According to r2SCAN, Zn2Ni4Y3 (C2/m) has an interband ε2 (3 eV) of 12 and an interband ε2 (5 eV) of 4.5. At the r2SCAN level, Pd9Mn2Te (P4/mmm) shows a mean Bader basin volume (Mn) of 11.0 Å³, a mean Bader basin volume (Pd) of 16.1 Å³ and a mean Bader basin volume (Te) of 18.7 Å³. According to r2SCAN, La3Ca3Ge4 (Amm2) has a volume of 27.9 Å³/atom. According to r2SCAN, Cu2MgLa (Pmmn) has an interband ε2 (0.5 eV) of 60, an interband ε2 (0.75 eV) of 48, an interband ε2 (1 eV) of 31, an interband ε2 (1.25 eV) of 25, an interband ε2 (1.5 eV) of 21 and an interband ε2 (2 eV) of 14. According to r²SCAN+rVV10, In2Bi (Cmcm) has a plasma frequency of 7.03 eV, a rms Fermi velocity of 10.7 ×10⁵ m/s, a resistivity times mean free path of 11.5 ×10⁻¹⁶ Ω m², a lowest plasma frequency of 6.60 eV, a highest plasma frequency of 7.77 eV and a resistivity times mean free path along best axis of 9.67 ×10⁻¹⁶ Ω m². According to r2SCAN, Mg2NiRh5B2 (P4/mbm) has a site moments (Ni) of 1.01 μB. At the r2SCAN level, Pd3GaBi2 (Cmc21) shows a states at Fermi level with spin-orbit coupling of 0.31 per eV per atom. According to r2SCAN, Ti8Ge2C3N3 (P-3m1) has a plasma frequency of 3.16 eV, a rms Fermi velocity of 3.63 ×10⁵ m/s, a resistivity times mean free path of 20.0 ×10⁻¹⁶ Ω m², a lowest plasma frequency of 1.92 eV, a highest plasma frequency of 3.63 eV and a resistivity times mean free path along best axis of 15.7 ×10⁻¹⁶ Ω m². According to r²SCAN+U, V2CeK3O8 (P-3m1) has an energy above hull of 37 meV/atom and a density of 3.35 g/cm³. According to HSE06, Cs2SeCl6 (Fm-3m) has a calculated least direct gap of 3.50 eV and a calculated band gap with spin-orbit coupling of 3.26 eV. According to r2SCAN, Eu2BaSi3O10 (P21/m) has a formation energy of -3.20 eV/atom. According to r²SCAN+U, Co3Al2Si3O12 (Ia-3d) has a largest spin moment within a sphere of 2.68 μB and a best other order less best altermagnet of -1.3 meV per magnetic atom.